r²SCAN predicts that trigonal Cs3Ag2CdF9 [P-3m1, #164] has an energy above hull of 23 meV/atom, a cohesive energy of 3.40 eV/atom and a density of 5.66 g/cm³. r2SCAN + SOC gives AcTh2GeN5 [I4/mcm] a valence spin splitting of 0.00 meV, a valence spin splitting coefficient α of 0.00 eV Å, a conduction spin splitting of 0.00 meV and a conduction spin splitting coefficient α of 0.00 eV Å. r²SCAN gives orthorhombic ScTaRh2Sb2 [Pmn2_1, #31] an electron mass (along c) of 0.52 m_e, an electron mass (along a) of 1.0 m_e and an electron mass (along b) of 1.4 m_e. r²SCAN predicts that La2Ti2O7 [Cmc21] has an electrons per atom (filled shells, La 5d) of 1.1, a band centre from the valence band top (filled shells, La 5d) of -2.58 eV, an electrons per atom (filled shells, La 4f) of 0.2, a band centre from the valence band top (filled shells, La 4f) of -1.41 eV, an electrons per atom (filled shells, Ti 3d) of 2.0 and a band centre from the valence band top (filled shells, Ti 3d) of -2.82 eV. r2SCAN+U+rVV10 shifted to the HSE06 gap gives rhombohedral CsNaV2Cl8 [R-3, #148] a refractive index at long wavelengths of 1.72, an electronic permittivity of 2.96, a refractive index at 589 nm of 1.76, a birefringence at long wavelengths of 0.009, a birefringence at 589 nm of 0.010 and a Abbe number of 26. HSE predicts that monoclinic Ag5BiSe4 [C2/m, #12] has a calculated least direct gap of 0.88 eV, a calculated band gap with spin-orbit coupling of 0.31 eV and a calculated least direct gap with spin-orbit coupling of 0.82 eV. HSE predicts that monoclinic K2SrI2Br2 [C2/m, #12] has a calculated band gap of 4.66 eV. r2SCAN+rVV10 gives triclinic AlSO2Cl3 [P-1, #2] a mean electron mass of 7.30 electron masses. r2SCAN+rVV10 predicts that monoclinic SnGe2S6 [C2/c, #15] has an electron density of states mass of 0.55 m_e, an effective density of conduction states at 300 K of 1e+19 per cm³, a distance to the next conduction band of 0.58 eV, a hole mass of 1.8 m_e, a hole density of states mass of 2.7 m_e and an effective density of valence states at 300 K of 1.1e+20 per cm³. r²SCAN predicts that orthorhombic La2Mg4FeRh [Amm2, #38] has a mean spins with what they induce (Fe) of 2.2 μB. r2SCAN+rVV10 gives monoclinic CdZnTe2 [Cm, #8] an electron mass (along b) of 0.11 m_e, an electron mass (at 38° from c) of 0.11 m_e and an electron mass (at 38° from the normal to the bc plane) of 0.11 m_e. r²SCAN predicts that Mg3Ag2 [I4/mmm] has a bulk modulus of 61 GPa. r²SCAN gives Mn2Cu3Au4 [C2/m] a bulk modulus of 141 GPa. r2SCAN+rVV10 gives trigonal LiPbPuBr6 [P-31c, #163] a site moments (Pu) of 4.80 μB. r²SCAN predicts that Mg2In5Ga2 [P-1] has a reflectance (450 nm) of 84 %, a reflectance (550 nm) of 84 %, a reflectance (633 nm) of 84 % and a reflectance (650 nm) of 84 %. r²SCAN predicts that tetragonal PuMnRuSi2 [I-4m2, #119] has a field gradient Vzz (Mn) of 1.31 ×10²¹ V/m², a field gradient's asymmetry (Mn) of 0.58, a quadrupole coupling size (Mn) of 10.5 MHz, a highest NQR line (Mn) of 2.97 MHz, a field gradient Vzz (Ru) of 2.21 ×10²¹ V/m² and a field gradient's asymmetry (Ru) of 0.14. r²SCAN gives Ba(O2)3 [C2/c] a mean electron mass of 4.80 electron masses. HSE gives monoclinic Li2CaGeCl6 [C2/c, #15] a calculated band gap of 5.18 eV. r2SCAN+U gives Ba2TiNbO6 [Fm-3m] a nearest neighbours (Ti–O) of 2.02 Å, a nearest neighbours (Nb–O) of 2.03 Å and a nearest neighbours (Ba–O) of 2.86 Å. r2SCAN+U gives triclinic Mn2GaCrO6 [P1, #1] an energy above hull of 60 meV/atom and a density of 5.45 g/cm³. r2SCAN+U+rVV10 gives TlPbCo2Cl8 [R-3] a states at Fermi level with spin-orbit coupling of 0.33 per eV per atom. r2SCAN+rVV10 shifted to the HSE06 gap gives K2BeSnS4 [I-4] an onset of direct absorption at 1 per μm of 3.51 eV, a calculated onset above band gap of 0.07 eV, an onset of direct absorption at 10 per μm of 4.00 eV, a direct absorption at 589 nm of 0.00 per μm and an efficiency of an ideal solar cell 0.5 μm thick by direct absorption of 1.2 %. r²SCAN gives orthorhombic MgGa3Al [Cmce, #64] a mean Bader charge (Mg) of 1.55 e, a mean Bader charge (Ga) of -0.71 e and a mean Bader charge (Al) of 0.59 e. r²SCAN predicts that the 189Os Mössbauer parameters of cubic Sc2OsIr [Fm-3m, #225] has an isomer shift against a source of ¹⁸⁹Ir (Os) of -0.73 mm/s and a quadrupole coupling (Os) of 0.00 mm/s.